Relaxed structures from a DFT study of interstitial F near the interface of amorphous Al2O3 on amorphous InGaZnO4

They can include metastable forms and reference structures, such as a clean host or a free molecule. Learned potentials proposed many of the starting structures, and made any amorphous part.

A periodic cell (Al52FGa20In20O158Zn20, charge +1), relaxed in r2SCAN:
271
Lattice="11 0 0 0 11 0 0 0 25.6374" pbc="T T T"
O 7.566 9.486 0.233
O 0.268 9.92 0.246
Ga 8.29 3.764 0.32
In 2.569 3.96 0.5
Zn 6.934 0.26 0.664
Zn 3.532 0.55 0.677
O 5.702 7.196 0.67
Ga 5.69 5.311 1.083
O 8.966 5.334 1.116
In 3.573 7.52 1.078
O 1.383 7.723 1.142
In 9.403 9.089 1.061
O 5.843 3.236 1.175
In 10.944 6.147 1.176
O 3.835 5.395 1.324
O 3.083 2.212 1.646
O 9.079 2.667 1.609
Zn 10.986 2.901 1.637
O 3.339 9.822 1.598
O 0.411 0.977 1.745
Zn 1.462 9.646 1.841
O 0.928 4.477 2.195
O 5.838 0.289 2.359
O 8.806 10.607 2.471
Ga 5.803 2.123 2.569
O 9.646 7.553 2.557
O 6.401 5.559 2.875
Zn 8.461 5.815 2.977
Ga 10.378 0.311 3.092
O 4.308 7.708 3.087
Ga 2.858 2.037 3.442
Zn 8.858 2.889 3.505
O 0.41 9.739 3.511
In 4.286 9.888 3.481
O 1.052 6.723 3.732
O 7.162 2.107 3.827
O 4.611 2.701 3.893
Zn 5.003 4.702 3.988
Ga 1.345 4.88 3.983
Ga 10.74 7.995 3.989
In 7.385 10.914 4.113
O 2.934 0.378 4.175
O 9.377 4.544 4.282
Zn 2.878 7.132 4.255
In 6.048 7.325 4.281
O 1.656 3.018 4.382
O 10.117 1.479 4.497
O 6.03 9.389 4.48
O 3.22 5.206 4.572
O 7.943 6.882 5.007
Zn 1.62 10.211 5.033
O 2.967 8.847 5.117
Ga 5.765 2.426 5.481
O 8.771 10.043 5.466
O 6.201 4.242 5.558
Zn 0.144 2.962 5.671
O 10.666 8.128 5.8
O 6.638 0.895 5.93
O 0.868 4.906 5.921
In 8.303 4.984 5.987
O 5.101 6.839 6.132
In 2.822 4.055 6.376
In 9.784 0.533 6.455
O 4.186 2.337 6.574
In 8.672 8.217 6.58
Zn 0.308 6.535 6.749
O 0.829 10.75 6.728
In 3.901 8.31 6.902
Zn 2.777 0.947 7.074
O 9.777 2.621 7.079
O 1.54 2.518 7.185
O 4.165 10.433 7.279
Zn 5.68 5.396 7.365
O 9.419 6.29 7.416
O 1.775 7.693 7.6
In 6.4 10.807 7.637
O 7.481 4.394 7.832
O 7.094 8.807 7.827
Ga 0.829 9.291 7.882
O 4.031 4.517 8.026
O 8.479 0.39 8.12
In 8.119 2.517 8.531
Ga 4.479 2.72 8.503
O 6.114 1.84 8.614
O 10.176 9.038 8.708
In 0.26 2.975 8.796
O 4.247 8.349 9.005
Zn 8.539 5.516 9.062
O 3.373 1.21 9.169
Ga 3.916 10.26 9.169
O 6.056 6.116 9.266
O 2.013 9.789 9.307
O 10.969 1.075 9.59
Zn 2.372 7.698 9.557
In 6.339 8.163 9.675
O 9.477 3.748 9.774
O 5.721 10.374 9.785
In 9.382 10.85 9.955
O 1.68 3.751 10.096
Zn 1.668 0.481 10.154
Ga 10.095 7.89 10.229
O 4.671 3.402 10.336
O 8.443 7.028 10.315
Ga 4.878 5.255 10.37
O 0.666 6.996 10.407
Zn 6.1 1.214 10.536
O 8.049 1.41 10.561
O 3.374 6.416 10.68
Ga 3.045 2.873 11.142
In 1.593 5.402 11.417
O 9.818 9.377 11.38
O 2.208 1.363 11.739
In 9.071 2.779 11.737
O 3.332 9.29 11.85
O 5.553 5.924 12.041
Zn 7.652 6.269 12.048
Ga 4.299 7.508 11.981
O 5.915 8.514 11.958
O 5.108 1.192 12.177
O 3.007 4.176 12.417
Zn 4.928 10.298 12.411
O 8.189 4.479 12.47
O 10.173 1.299 12.72
O 10.962 4.747 12.676
Ga 0.995 1.252 13.089
Ga 9.771 8.958 13.19
O 8.294 7.761 13.281
Ga 2.201 8.981 13.319
Zn 4.389 4.92 13.451
O 3.281 7.251 13.459
O 0.446 8.114 13.468
Ga 5.845 1.957 13.646
O 7.699 2.074 13.633
O 1.007 5.415 13.656
Ga 6.678 8.439 13.82
O 1.439 10.668 13.87
O 5.835 3.757 13.988
Al 7.665 3.971 14.094
O 6.205 10.193 14.069
O 0.916 2.572 14.319
Al 10.935 4.053 14.393
F 9.861 5.811 14.528
O 9.505 9.997 14.661
In 9.264 1.12 14.798
Al 0.424 6.881 14.764
O 9.304 3.462 14.934
O 7.419 5.515 15.058
O 3.04 9.17 15.057
O 5.682 7.58 15.209
Al 3.612 7.464 15.297
O 5.272 1.421 15.362
O 4.121 5.662 15.356
O 1.93 6.671 15.609
Al 1.93 10.433 15.62
Al 6.159 10.917 15.686
O 3.027 3.382 15.828
Al 5.814 5.696 15.859
Al 8.778 6.468 15.924
Al 1.369 2.499 16.108
O 0.577 4.265 16.104
Al 2.476 5.031 16.084
O 10.352 7.417 16.062
O 7.797 0.325 16.241
O 8.126 8.213 16.222
O 2.259 0.999 16.262
Al 9.8 9.085 16.271
Al 4.568 2.742 16.402
O 0.462 9.811 16.397
O 10.543 1.84 16.56
Al 9.692 3.471 16.791
O 5.717 4.075 16.762
O 5.508 9.71 16.779
Al 6.514 8.186 16.921
O 8.89 5.121 17.162
O 8.01 2.794 17.333
O 3.865 7.653 17.263
O 6.552 6.374 17.41
Al 7.232 4.354 17.631
O 2.745 10.18 17.692
Al 7.851 1.128 17.822
O 2.474 5.217 17.845
Al 4.179 9.282 17.848
O 4.282 1.931 17.926
Al 2.635 1.052 18.14
O 1.531 2.583 18.058
Al 1.001 9.617 18.067
Al 2.684 6.875 18.354
O 10.287 3.498 18.547
O 1.33 7.97 18.541
O 10.107 9.127 18.452
Al 10.872 1.77 18.65
O 6.436 0.499 18.652
Al 1.127 4.299 18.661
O 6.75 8.507 18.697
O 0.868 0.208 18.844
O 9.294 0.808 18.778
O 0.094 5.742 18.887
Al 9.427 5.056 19.224
Al 7.174 6.787 19.151
Al 10.66 7.441 19.218
O 7.448 4.758 19.343
O 8.918 6.844 19.308
Al 5.093 1.51 19.483
O 4.536 9.325 19.633
Al 9.451 10.29 19.656
Al 6.359 9.952 19.802
O 3.324 0.89 19.89
O 3.422 6.74 19.951
O 1.859 4.24 20.35
O 5.921 6.393 20.359
O 0.432 1.913 20.454
O 5.974 2.8 20.457
O 7.971 10.171 20.522
Al 0.962 0.198 20.724
Al 6.134 4.627 20.799
Al 4.817 7.759 20.756
O 2.058 9.759 20.849
O 5.546 0.347 20.89
O 9.742 4.728 20.95
O 0.085 7.494 20.959
Al 3.746 10.474 20.953
Al 2.923 5.475 21.072
O 10.439 10.344 21.069
Al 1.274 3 21.488
O 6.18 8.776 21.462
O 4.355 4.576 21.643
Al 6.582 1.658 21.828
Al 0.022 5.808 21.799
Al 1.636 8.177 21.765
O 3.591 8.237 22.017
O 1.788 6.29 22.152
Al 7.566 9.616 22.15
O 8.251 2.346 22.26
O 7.17 4.86 22.31
Al 8.857 4.201 22.401
O 0.978 0.464 22.537
O 2.67 2.459 22.509
O 0.407 3.98 22.639
O 3.847 10.932 22.767
Al 4.124 3.371 22.924
Al 10.587 10.239 22.871
O 6.965 0.104 23.016
O 9.042 9.087 22.999
O 5.593 2.401 23.133
O 9.772 5.957 23.094
Al 2.448 0.854 23.311
O 0.741 8.851 23.275
O 5.01 6.442 23.62
Al 4.131 7.914 23.643
Al 6.567 5.767 23.717
Al 9.266 7.474 23.775
Al 5.329 10.835 23.751
Al 8.697 1.734 23.881
O 9.986 0.536 24.193
O 9.299 3.555 24.217
O 7.567 7.175 24.2
Al 0.089 3.947 24.337
O 5.347 9.129 24.259
O 4.05 3.486 24.692
O 2.815 8.058 24.774
O 2.132 0.539 24.972
Al 5.703 2.653 25.025
Al 1.032 8.399 25.016
O 6.691 4.62 25.107
O 5.184 0.818 25.24
O 7.491 1.959 25.186
O 0.987 5.158 25.224
O 10.254 7.669 25.243
Al 6.549 8.23 25.21
O 0.572 2.585 25.348
Al 0.427 0.752 25.506

A periodic cell (Al52FGa20In20O158Zn20, charge +1), relaxed in r2SCAN:
271
Lattice="11 0 0 0 11 0 0 0 25.6374" pbc="T T T"
O 7.565 9.477 0.218
O 0.27 9.901 0.212
Ga 8.288 3.741 0.29
In 2.563 3.951 0.489
Zn 6.909 0.244 0.657
Zn 3.529 0.542 0.668
O 5.704 7.184 0.667
Ga 5.682 5.296 1.079
O 8.96 5.314 1.084
In 10.942 6.129 1.15
In 3.571 7.514 1.07
O 1.381 7.707 1.115
In 9.403 9.081 1.054
O 5.821 3.222 1.167
O 3.828 5.388 1.31
O 3.066 2.2 1.639
O 9.073 2.675 1.609
Zn 10.986 2.88 1.62
O 3.338 9.807 1.583
O 0.384 0.953 1.723
Zn 1.457 9.632 1.822
O 0.922 4.465 2.171
O 5.825 0.283 2.345
O 9.647 7.524 2.533
O 8.806 10.576 2.489
Ga 5.802 2.113 2.57
O 6.394 5.545 2.871
Zn 8.446 5.795 2.949
Ga 10.381 0.289 3.102
O 4.301 7.699 3.088
Ga 2.852 2.019 3.439
Zn 8.862 2.861 3.518
O 0.416 9.714 3.498
In 4.277 9.877 3.477
O 1.068 6.71 3.711
O 7.158 2.086 3.831
O 4.606 2.679 3.898
Zn 5.004 4.685 3.988
Ga 1.346 4.868 3.968
Ga 10.741 7.966 3.968
In 7.392 10.91 4.143
O 2.91 0.353 4.161
O 9.354 4.543 4.258
Zn 2.885 7.119 4.28
In 6.036 7.322 4.299
O 1.637 3.006 4.356
O 10.108 1.455 4.504
O 6.029 9.389 4.463
O 3.219 5.184 4.567
O 7.927 6.89 5.021
O 2.971 8.829 5.144
Zn 1.607 10.177 5.05
Ga 5.747 2.41 5.504
O 8.764 10.061 5.522
O 6.191 4.229 5.562
Zn 0.14 2.936 5.657
O 10.654 8.111 5.771
O 0.865 4.903 5.91
O 6.637 0.895 5.967
In 8.303 4.99 5.976
O 5.065 6.825 6.141
In 2.817 4.051 6.381
In 9.773 0.535 6.533
O 4.174 2.332 6.595
In 8.673 8.227 6.607
Zn 0.315 6.542 6.743
O 0.828 10.739 6.745
In 3.888 8.301 6.952
Zn 2.769 0.928 7.1
O 9.749 2.629 7.056
O 1.529 2.514 7.164
O 4.166 10.412 7.32
Zn 5.672 5.392 7.373
O 9.424 6.298 7.402
O 1.749 7.695 7.64
In 6.408 10.821 7.694
O 7.463 4.438 7.825
O 7.053 8.799 7.824
Ga 0.814 9.306 7.936
O 4.016 4.512 8.044
O 8.475 0.41 8.225
Ga 4.447 2.712 8.547
In 8.115 2.559 8.559
O 6.105 1.876 8.66
O 10.142 9.05 8.699
In 0.271 3.027 8.766
Zn 8.557 5.55 9.046
O 4.21 8.336 9.067
O 3.344 1.195 9.154
Ga 3.903 10.246 9.216
O 5.963 6.121 9.265
O 1.987 9.787 9.359
O 10.976 1.12 9.559
Zn 2.292 7.658 9.612
O 9.504 3.846 9.675
In 6.327 8.159 9.692
O 5.72 10.392 9.822
O 1.661 3.833 10.073
In 9.386 10.981 10.133
Zn 1.662 0.511 10.159
Ga 10.024 7.934 10.221
Ga 4.734 5.282 10.326
O 8.364 7.065 10.291
O 4.579 3.424 10.377
O 0.555 6.983 10.46
Zn 6.152 1.265 10.581
O 8.09 1.596 10.618
O 3.227 6.392 10.758
Ga 2.944 2.949 11.165
O 9.825 9.385 11.419
In 1.32 5.354 11.57
In 9.291 2.981 11.717
O 2.168 1.409 11.75
O 3.336 9.296 11.841
O 5.455 5.924 12.016
Zn 7.583 6.274 12.042
Ga 4.238 7.5 11.992
O 5.896 8.483 11.966
O 5.108 1.188 12.175
O 8.023 4.475 12.419
Zn 4.951 10.294 12.392
O 2.889 4.224 12.486
O 10.824 4.213 12.468
O 10.131 1.215 12.662
Ga 0.935 1.264 13.088
Ga 9.832 8.892 13.229
O 8.307 7.748 13.257
Ga 2.225 9.017 13.332
Zn 4.366 4.924 13.418
O 3.256 7.323 13.526
O 0.522 8.05 13.537
Ga 5.829 1.964 13.642
O 7.665 2.079 13.706
Ga 6.712 8.463 13.796
O 1.421 10.674 13.857
O 5.796 3.771 13.979
O 6.241 10.214 14.036
Al 7.662 3.946 14.08
Al 10.967 4.132 14.265
O 0.859 2.544 14.37
O 1.333 5.329 14.383
F 9.934 5.845 14.406
In 9.255 1.104 14.746
O 9.536 9.953 14.679
O 9.323 3.499 14.887
Al 0.64 6.91 14.943
O 7.429 5.506 15.033
O 3.161 9.3 15.036
O 5.717 7.61 15.187
O 4.13 5.723 15.29
Al 3.72 7.587 15.341
O 5.246 1.428 15.354
Al 1.95 10.463 15.589
Al 6.178 10.945 15.65
O 3.005 3.409 15.798
Al 5.82 5.703 15.825
Al 8.825 6.432 15.85
Al 2.477 5.11 15.886
O 2.076 6.999 15.999
Al 1.367 2.509 16.114
O 10.392 7.358 16.109
O 7.81 0.327 16.22
O 8.157 8.17 16.208
O 2.264 1.01 16.267
O 0.451 4.151 16.316
Al 9.828 9.046 16.289
Al 4.541 2.765 16.377
O 0.517 9.768 16.376
O 10.492 1.783 16.545
Al 9.694 3.466 16.738
O 5.701 4.091 16.727
O 5.57 9.751 16.765
Al 6.528 8.186 16.901
O 8.888 5.123 17.146
O 7.993 2.803 17.302
O 4.065 7.711 17.28
O 6.556 6.366 17.391
Al 7.223 4.369 17.59
O 2.483 5.198 17.721
O 2.783 10.195 17.714
Al 7.859 1.137 17.79
Al 4.25 9.345 17.849
O 4.286 1.952 17.912
Al 1.048 9.622 18.046
Al 2.652 1.062 18.133
O 1.517 2.541 18.065
Al 2.681 6.902 18.114
O 10.094 9.12 18.398
Al 1.109 4.303 18.484
O 10.252 3.47 18.553
O 1.342 7.982 18.55
O 6.45 0.514 18.651
Al 10.865 1.764 18.665
O 6.768 8.513 18.686
O 0.856 0.187 18.847
O 9.289 0.802 18.77
O 0.081 5.739 18.844
Al 7.169 6.783 19.119
Al 10.656 7.442 19.142
Al 9.408 5.037 19.175
O 7.437 4.764 19.314
O 8.921 6.84 19.301
Al 5.108 1.532 19.458
O 4.562 9.367 19.633
Al 9.457 10.275 19.626
O 3.422 6.755 19.801
Al 6.381 9.963 19.793
O 3.334 0.919 19.882
O 1.835 4.238 20.239
O 5.919 6.402 20.339
O 5.972 2.817 20.441
O 0.42 1.886 20.468
O 7.988 10.171 20.52
Al 0.967 0.176 20.718
Al 4.799 7.765 20.684
Al 6.125 4.637 20.766
O 2.095 9.762 20.84
O 5.557 0.371 20.884
O 9.718 4.719 20.916
Al 2.922 5.477 20.9
O 0.078 7.479 20.907
Al 3.772 10.514 20.932
O 10.458 10.284 21.041
Al 1.295 3.022 21.417
O 6.171 8.782 21.448
O 4.324 4.588 21.581
Al 1.665 8.181 21.723
Al 6.567 1.673 21.811
Al 0.012 5.768 21.76
O 1.777 6.284 22.012
O 3.59 8.166 21.985
Al 7.56 9.612 22.14
O 8.24 2.335 22.233
O 7.159 4.855 22.286
Al 8.83 4.172 22.369
O 0.979 0.42 22.533
O 2.664 2.456 22.47
O 0.43 3.997 22.591
O 3.85 10.924 22.753
Al 4.107 3.396 22.89
Al 10.586 10.21 22.853
O 6.968 0.105 23.015
O 9.771 5.959 23.049
O 9.037 9.072 22.983
O 5.584 2.428 23.112
O 0.738 8.805 23.237
Al 2.447 0.855 23.291
O 5.002 6.401 23.636
Al 4.136 7.879 23.617
Al 6.566 5.747 23.708
Al 5.328 10.814 23.739
Al 9.26 7.461 23.759
Al 8.677 1.702 23.852
O 9.974 0.515 24.166
O 9.3 3.543 24.172
O 7.565 7.155 24.191
O 5.348 9.104 24.238
Al 0.093 3.925 24.294
O 4.028 3.481 24.666
O 2.816 8.035 24.746
O 2.133 0.54 24.955
Al 5.688 2.655 25.005
Al 1.033 8.376 24.991
O 6.685 4.596 25.093
O 5.179 0.812 25.217
O 7.489 1.957 25.172
O 0.982 5.141 25.188
O 10.25 7.653 25.224
Al 6.548 8.214 25.202
O 0.553 2.567 25.32
Al 0.422 0.735 25.481

A periodic cell (Al52FGa20In20O158Zn20, net moment 1 μB), relaxed in r2SCAN:
271
Lattice="11 0 0 0 11 0 0 0 25.6374" pbc="T T T"
O 7.583 9.474 0.249
Ga 8.285 3.734 0.32
O 0.276 9.909 0.25
In 2.571 3.95 0.502
Zn 6.893 0.236 0.643
Zn 3.549 0.531 0.677
O 5.711 7.18 0.659
Ga 5.7 5.299 1.093
O 8.972 5.314 1.081
In 10.951 6.129 1.149
In 3.585 7.514 1.089
O 1.392 7.705 1.125
In 9.418 9.081 1.101
O 5.867 3.221 1.185
O 3.844 5.387 1.32
O 3.091 2.199 1.63
O 9.064 2.653 1.628
Zn 10.972 2.883 1.645
O 3.361 9.788 1.581
O 0.4 0.961 1.757
Zn 1.486 9.627 1.837
O 0.928 4.464 2.176
O 5.796 0.278 2.298
Ga 5.84 2.088 2.575
O 9.686 7.504 2.556
O 8.857 10.534 2.584
O 6.43 5.555 2.877
Zn 8.478 5.77 2.951
O 4.367 7.706 3.097
Ga 10.431 0.286 3.157
Ga 2.898 2.011 3.43
Zn 8.879 2.829 3.546
O 0.464 9.702 3.515
In 4.357 9.885 3.455
O 1.143 6.714 3.71
O 7.183 2.023 3.847
O 4.646 2.671 3.894
Zn 5.059 4.679 4.008
Ga 1.39 4.867 3.957
Ga 10.799 7.945 3.98
O 2.963 0.34 4.133
O 1.683 2.996 4.344
O 9.356 4.525 4.264
Zn 2.958 7.119 4.306
In 6.104 7.335 4.319
In 7.51 10.903 4.271
O 6.11 9.404 4.451
O 10.124 1.441 4.554
O 3.262 5.177 4.555
Zn 1.679 10.159 5.033
O 7.982 6.914 5.071
O 3.058 8.833 5.159
Ga 5.783 2.385 5.51
Zn 0.142 2.901 5.626
O 6.237 4.197 5.557
O 8.849 10.093 5.695
O 10.735 8.092 5.778
O 0.878 4.872 5.875
O 6.695 0.9 6.034
In 8.32 4.994 5.988
O 5.116 6.812 6.141
In 2.832 4.011 6.334
O 4.183 2.293 6.561
Zn 0.37 6.504 6.737
In 8.775 8.223 6.704
O 0.935 10.713 6.744
In 9.875 0.516 6.768
In 3.97 8.298 6.971
Zn 2.788 0.893 7.091
O 1.536 2.495 7.135
O 9.755 2.634 7.08
Zn 5.684 5.39 7.403
O 9.488 6.25 7.399
O 4.233 10.403 7.353
O 1.849 7.629 7.617
O 7.473 4.463 7.844
In 6.464 10.828 7.773
O 7.076 8.794 7.857
Ga 0.884 9.226 7.872
O 4.016 4.492 7.995
O 8.486 0.421 8.404
Ga 4.444 2.711 8.501
O 10.196 8.898 8.538
O 6.098 1.887 8.639
In 8.106 2.592 8.565
In 0.298 3.057 8.735
Zn 8.593 5.573 9.046
O 3.346 1.202 9.133
O 4.256 8.331 9.095
Ga 3.922 10.233 9.241
O 10.972 1.063 9.336
O 5.976 6.109 9.307
O 2.006 9.755 9.328
Zn 2.318 7.633 9.604
O 9.556 3.888 9.662
In 6.359 8.151 9.711
O 5.704 10.432 9.913
Zn 1.637 0.513 10.047
O 1.673 3.836 10.064
Ga 10.053 7.973 10.164
O 8.392 7.087 10.295
In 9.408 0.251 10.422
O 4.606 3.402 10.351
Ga 4.779 5.263 10.39
O 0.575 7.005 10.474
Zn 6.078 1.399 10.588
O 7.998 1.81 10.662
O 3.253 6.376 10.762
Ga 2.957 2.92 11.128
O 9.789 9.425 11.361
In 1.389 5.366 11.585
O 2.153 1.371 11.664
In 9.3 3.149 11.693
O 3.355 9.306 11.812
Zn 7.575 6.323 12.047
Ga 4.255 7.504 11.982
O 5.919 8.48 11.983
O 5.458 5.927 12.065
O 5.091 1.212 12.216
O 10.157 1.23 12.348
Zn 5 10.305 12.29
O 2.92 4.155 12.467
O 10.88 4.239 12.493
O 8.003 4.532 12.457
Ga 0.915 1.25 12.993
Ga 9.79 8.958 13.173
O 8.298 7.786 13.287
Ga 2.228 9.025 13.292
Zn 4.348 4.88 13.445
O 0.465 8.101 13.435
O 3.263 7.349 13.497
Ga 5.832 1.941 13.693
O 7.676 2.066 13.742
Ga 6.681 8.469 13.827
O 1.392 10.674 13.811
O 5.788 3.746 14.036
Al 7.636 3.959 14.09
O 6.219 10.217 14.071
O 1.37 5.41 14.183
O 0.763 2.449 14.339
Al 10.988 4.103 14.283
F 9.932 5.84 14.364
O 9.522 10.034 14.633
In 9.231 1.159 14.85
Al 0.459 6.903 14.755
O 9.31 3.511 14.891
O 7.394 5.527 15.042
O 3.065 9.261 15.057
O 5.667 7.601 15.206
O 4.069 5.704 15.318
Al 3.671 7.553 15.298
O 5.242 1.415 15.406
Al 1.881 10.466 15.556
Al 6.151 10.922 15.695
O 2.97 3.374 15.78
Al 5.772 5.698 15.84
O 1.933 6.889 15.76
Al 2.385 5.045 15.909
Al 8.768 6.464 15.853
O 10.326 7.41 16.005
Al 1.313 2.474 16.102
O 0.48 4.188 16.159
O 8.113 8.219 16.193
Al 9.784 9.09 16.247
O 7.793 0.292 16.273
O 2.227 0.989 16.269
Al 4.515 2.765 16.394
O 0.46 9.794 16.375
O 10.487 1.806 16.586
Al 9.718 3.509 16.741
O 5.676 4.096 16.761
O 5.504 9.713 16.785
Al 6.511 8.191 16.919
O 8.876 5.144 17.124
O 7.994 2.806 17.29
O 3.881 7.676 17.256
O 6.527 6.383 17.396
Al 7.222 4.367 17.592
O 2.434 5.217 17.727
O 2.74 10.197 17.746
Al 7.835 1.15 17.823
O 4.245 1.961 17.932
Al 4.173 9.302 17.854
Al 1.003 9.619 18.049
Al 2.613 1.056 18.141
O 1.498 2.564 18.053
Al 2.674 6.853 18.292
O 10.094 9.125 18.43
O 10.254 3.501 18.537
O 1.323 7.962 18.505
O 6.412 0.515 18.649
Al 10.835 1.774 18.647
Al 1.111 4.303 18.58
O 6.75 8.509 18.694
O 0.824 0.197 18.845
O 9.258 0.822 18.805
O 0.082 5.743 18.861
Al 7.167 6.781 19.133
Al 9.418 5.052 19.206
Al 10.65 7.439 19.196
O 7.438 4.76 19.314
O 8.91 6.842 19.3
Al 5.073 1.524 19.476
O 4.536 9.329 19.636
Al 9.446 10.289 19.645
Al 6.353 9.959 19.795
O 3.304 0.901 19.898
O 3.417 6.727 19.899
O 1.854 4.236 20.294
O 5.917 6.392 20.349
O 5.97 2.804 20.448
O 0.415 1.906 20.455
O 7.965 10.162 20.514
Al 0.948 0.191 20.718
Al 4.809 7.755 20.737
Al 6.13 4.628 20.783
O 2.053 9.752 20.841
O 5.534 0.355 20.886
O 9.731 4.73 20.937
O 0.08 7.494 20.938
Al 3.735 10.48 20.943
Al 2.913 5.468 21.025
O 10.427 10.332 21.067
Al 1.277 3.009 21.451
O 6.169 8.774 21.462
O 4.342 4.575 21.622
Al 1.632 8.168 21.75
Al 6.576 1.66 21.818
Al 0.012 5.806 21.778
O 3.584 8.207 22.005
O 1.78 6.276 22.115
Al 7.562 9.607 22.141
O 8.248 2.337 22.248
O 7.17 4.856 22.297
Al 8.855 4.191 22.388
O 0.977 0.445 22.534
O 2.664 2.458 22.496
O 0.407 3.972 22.618
O 3.836 10.919 22.759
Al 4.117 3.377 22.914
Al 10.584 10.227 22.868
O 6.961 0.099 23.003
O 9.035 9.077 22.996
O 5.591 2.413 23.119
O 9.776 5.957 23.084
Al 2.442 0.854 23.306
O 0.737 8.832 23.268
O 5.012 6.426 23.61
Al 4.136 7.898 23.634
Al 6.569 5.755 23.714
Al 5.324 10.821 23.73
Al 9.268 7.468 23.777
Al 8.698 1.722 23.869
O 9.983 0.522 24.188
O 9.3 3.542 24.2
O 7.57 7.162 24.199
Al 0.092 3.926 24.319
O 5.359 9.117 24.252
O 4.047 3.482 24.685
O 2.824 8.05 24.766
O 2.134 0.537 24.971
Al 5.705 2.657 25.016
Al 1.039 8.39 25.012
O 6.684 4.598 25.095
O 5.178 0.817 25.206
O 7.493 1.948 25.175
O 0.997 5.138 25.201
O 10.254 7.667 25.245
Al 6.561 8.223 25.212
O 0.555 2.569 25.348
Al 0.429 0.738 25.515
